Computed values

DFT (PBE) run on hafnium zirconium oxide Hf₂ZrO₆ (#139), under an applied pressure of 8 GPa finished: calculated Eg (direct) = 3.974 eV
DFT (PBE) run on zinc germanium dinitride (ZnGeN₂) (#156) (remark: doubtful) finished: avg. 1NN shell distance (Ge site) = 1.795 angstrom
DFT (PBE) run on half-Heusler CePtBi finished: volume per atom = 27.1 Å3/atom
PBE+D3 run on Sr2PbSnO6 (I4/m), at 6 GPa finished: me* = 0.27 m0
DFT (PBEsol) run on Mg₂SiGeN₄ (#7), +1.5% biaxial strain parallel to (010), zero out-of-plane strain (remark: doubtful) finished: strain energy = 5.931 meV atom⁻¹
DFT (PBE) run on SnSi₃O₈ (#71), ε_biax = -1% in the (001) plane finished: volume per atom = 9.0 Å3/atom
DFT-LDA run on CuSn3O4 (P4mm) finished: E_form = -1.35 eV per atom
WC run on alpha-tungsten hemicarbide (#164) (remark: doubtful: it includes the strain energy of another functional's geometry) finished: energy per atom referenced to the Pbcn structure = 73.61 meV atom⁻¹
DFT (PBEsol) run on C9Si7 (Pm) finished: E_form = 0.39 eV per atom
DFT (PBE) run on nickel monogermanide (NiGe) (#221) finished: density ρ = 8.265 g/cm^3, mean nearest-neighbour distance = 2.578 angstrom, lattice parameter a = 2.977 angstrom, mean distance between the germanium site and the 8 closest atoms = 2.578 angstrom
GFN1-xTB (tight binding) run on rock-salt GeC (Fm-3m) finished: D(E) averaged from about 0.2 eV below to about 0.2 eV above EF = 0.478 states/eV per atom, Fermi-surface average of vF = 5.483 10⁵ m/s
vdW-DF-cx run on tungsten titanium molybdenum telluride WTiMo₂Te₈ (#25) finished: D(E) averaged from about 0.4 eV below to about 0.4 eV above EF = 0.453 states/eV per atom